Q: What does HISS give for H interstitial near the amorphous HfO₂/amorphous In₃GaZn₂O₈ interface (on the a-In₃GaZn₂O₈ side, 3.0 Å from interface 1, bonds: 1 O at charge +1, 1 Ga and 1 In at charge -1) (remark: one site in one model; shallow levels aren't counted)?
A: The stable charge state across the a-In₃GaZn₂O₈ band gap is 1 e.

Q: What does r²SCAN give for an O vacancy near the interface of amorphous Al2O3 on amorphous In3GaZn2O8 (5.2 Å into the amorphous Al2O3 from interface 1) (remark: one site in one model; shallow levels aren't counted; a nearby site is lower; a lower state of another sort isn't counted; a lower structure may be missing)?
A: The stable charge state across the a-In₃GaZn₂O₈ band gap is 2 e.